Calculated properties

formula & symmetry & case & method & remark & effective mass of electrons [mₑ] \\
\hline
tetragonal Zn$_{2}$SnGeAs$_{4}$ & I$\bar{4}$ & 1 + 1 superlattice & SCAN & doubtful: the gap is so narrow that the bands may be inverted & 0.02 \\
monoclinic MgPb$_{2}$SnSe$_{2}$S$_{2}$ & Cm & 1 + 1 superlattice & r²SCAN & - & 0.25 \\
triclinic ScGaNb$_{2}$O$_{8}$ & P$\bar{1}$ & 2 + 2 superlattice & r²SCAN & doubtful & 2.01 \\
monoclinic RbAlAs & C2/m & - & PBEsol & - & 0.35 \\